Computed values

formula; symmetry; method; ΔH_f [eV/atom]
Bi₃AlO₆; Cmc2₁; r2SCANh; -1.68
Bi₁₀Te₃; R3̄m; r2SCAN+D4; -0.10
Si₂TeSe; R3̄m; DFT (r2SCAN); 0.23
BiCuOTe (bismuth copper oxytelluride); P4/nmm; DFT (r2SCAN); -0.60
NaGaGe₂O₆ pyroxene; -; r2SCANh; -1.97
Sc₃VO₆; R3̄; DFT (r2SCAN); -3.55
HfNbO₄; I4₁md; DFT (r2SCAN); -3.21
InGeSe; R3̄m; r2SCAN+rVV10; -0.43
CaB2C6; Cmmm; DFT (r2SCAN); -0.22
CaLaGa₃S₇; Cmm2; r2SCAN+rVV10; -1.46
RbZnTiOF₅; Imma; hybrid DFT (HSE06); -3.04
Ti₂Zn₂Al; I4/mmm; DFT (r2SCAN); -0.32
AgCuVO₄; Pnma; DFT (r2SCAN); -1.54
IrGeAs; Pmn21; r2SCAN+rVV10; -0.41
PN₅S₃F₂; R3m; r2SCAN+rVV10; -0.22
Cu2MgSiTeSe3; Cm; DFT (r2SCAN); -0.56